First-principles data

ωB97X-D3(BJ) predicts that gaseous IrH2⁻ (singlet, anion of: iridium dihydride) (remark: a ground state's spin is unsure) has an Ir(center)–H(ligand) distance of 1.553 Å and a H–Ir–H angle of 92 degrees.
ωB97X-D3(BJ) gives the gas-phase ligand exchange Ir(acac)(cod) + BH3 → IrH(cod) + BH2OC(CH3)(CHC(CH3)(O)) (acac: acetylacetonate, cod: 1,5-cyclooctadiene) an Ir–H internuclear separation for the new bond in the first-listed product of 1.64 Å, a Mayer's bond order for the new iridium-hydrogen bond in the first-listed product of 0.91, a Hirshfeld charge of Ir in the first product of 0.16 e, a newly formed B–O bond distance in product 2 of 1.53 Å, a Mayer bond order (MBO) of the newly formed B–O bond in the second product of 1.58 and a partial atomic charge of boron in the second product (Hirshfeld method) of 0.06 e.